First-principles data

compound  symmetry  case  functional  resistivity ρ at 300 K [μΩ cm]
V4Cu2CN  No. 164  -  PBEsol  41.1
MgPd2Cu  Fm-3m  -  r2SCAN  3.3
Sc4NSe3  No. 65  -  r2SCAN  64.0
BaAlAu2Ga  No. 119  -  PBEsol  30.2
PtRh3  No. 123  on the lattice of PtAu3  PBEsol  17.8
V2Ag  Fmmm  -  PBEsol  29.6
Sc3Al  No. 139  on the lattice of Sc3Ga  PBEsol  51.7
Y4SiSeS2  No. 10  -  r2SCAN  22.4
BaZrCu  P4/nmm  on the lattice of BaZrPt  PBEsol  92.8
Mg4LaAl3  No. 123  -  PBEsol  14.0
VMo3N4  No. 187  -  PBEsol  18.2
Au6Cu  P4/mmm  -  PBEsol  6.4
CoAsTe  No. 31  -  PBEsol  21.6
RhNiZn2  No. 123  -  PBEsol  4.2
Nb3MoCN2  No. 71  -  PBEsol  26.5
TiMo3  P4/nmm  -  PBEsol  7.7